Simulation summary

Within DFT (r2SCAN), orthorhombic Ti3Si (Cmcm) is found to have a density of 4.620 g/cm³, a mean distance to the nearest neighbour of 2.696 Å, a lattice constant a of 5.417 Å, a lattice constant b of 10.17 Å, a lattice constant c of 4.480 Å and a mean distance from the Si site to its 12 nearest neighbours of 2.786 Å. Within vdW-DF, orthorhombic Au3Ge (Pmmn) (remark: doubtful: it includes the strain energy of another functional's geometry) is found to have a formation energy of 0.13 eV/atom. Ca3MgGe6 (Pm) was studied in DFT (PBEsol), where its formation energy equals -0.25 eV/atom. tetragonal Ni8B3C (P422) ((110)-plane biaxial strain: +2.4%) was studied in DFT (r2SCAN), where its density of states within about 0.4 eV of the Fermi level equals 0.599 states/eV per atom, its energy relative to the unstrained cell equals 12.71 meV/atom and its mean in-plane stress, positive in tension equals 9.641 GPa. orthorhombic AgYSrSe3 (Cmcm) ((100)-plane biaxial strain: +0.5%) was studied in DFT (r2SCAN), where its electron effective mass equals 0.69 m_e. orthorhombic GaZr5HfSb2 (Amm2) was studied in r2SCAN+SOC, where its volume equals 21.8 Å³/atom. Within DFT (r2SCAN), rhombohedral Al2Ga5As3Sb4 (R3m) is found to have a formation energy of -0.32 eV/atom. Within DFT (r2SCAN), orthorhombic In2Ni5 (Cccm) ((001)-plane biaxial strain: -1.5%) is found to have a longest distance from In to its first shell of neighbours of 2.729 Å and a strain normal to the (001) plane of 1.621 %. Within DFT (PBEsol), L12 Co3Pt ((110)-plane biaxial strain: -2.4%) is found to have a computed band gap of 0.00 eV. triclinic Li2MgSiS2Se2 (P1) was studied in AK13, where its computed band gap equals 4.14 eV. Within HISS, Hf3ZrO8 (Amm2) (+3% biaxial strain in the (001) plane) is found to have a computed smallest direct gap of 6.489 eV. Re3Se2Te4 (P3m1) was studied in r2SCAN+D3(BJ), where its density of states within about 0.2 eV of the Fermi level equals 0.854 states/eV per atom. monoclinic Bi2Ba2O7 (C2/m) was studied in hybrid DFT (HSE06), where its computed smallest direct gap equals 3.033 eV. tetragonal CaTiO3 (I4/mcm) (+0.75% uniaxial strain along [110]) was studied in r2SCAN+D3(BJ), where its energy relative to the unstrained cell equals 0.579 meV/atom and its uniaxial stress, positive in tension equals 2.220 GPa. monoclinic Cd4SnS3Se2 (C2/m) was studied in PET-OMat-S (machine-learned potential) (remark: without LO-TO splitting), where its highest zone-center phonon equals 214 cm-1. Within r2SCAN+D3(BJ), triclinic IFCl2 (P-1) is found to have a volume of 26.3 Å³/atom.